DFT results

PBEsol gives BaMgS2O8 (space group R-3, rhombohedral) a Hill-averaged shear modulus G_H of 34.90 GPa, an E_Hill of 86.48 GPa, a C11 of 117.0 GPa, a C12 of 30.76 GPa and a C13 of 37.49 GPa.
PET-MAD-S 1.6 (machine-learned potential) predicts that VHf2NbC4 (space group Cmmm) has a Hill-averaged shear modulus G_H of 166.2 GPa, an E_Hill of 406.1 GPa, an isotropic Poisson ratio (VRH) of 0.222, an isotropic aggregate V_P of 6.788 km s⁻¹, a v_t (polycrystal) of 4.060 km s⁻¹ and a Θ_D (elastic) of 596.1 K.
MACE-MPA-0 (machine-learned potential) gives Sr2NiCuSb2 (space group P-6m2, hexagonal) a Hill-averaged shear modulus G_H of 29.17 GPa, an E_Hill of 73.00 GPa, a C11 of 102.8 GPa, a C12 of 42.66 GPa, a C13 of 25.21 GPa and a C33 of 65.40 GPa.
PBEsol predicts that TaNb2AsP2 (space group Imm2) has a Hill-averaged shear modulus G_H of 110.6 GPa, an E_Hill of 279.9 GPa, an isotropic Poisson ratio (VRH) of 0.265, an isotropic aggregate V_P of 6.312 km s⁻¹, a v_t (polycrystal) of 3.568 km s⁻¹ and a Θ_D (elastic) of 468.4 K.